[r2SCAN] yttrium platinum germanide (YPtGe) (space group Pnma), face: (1 0 1): area fraction of {101} facets in the Wulff shape = 34 %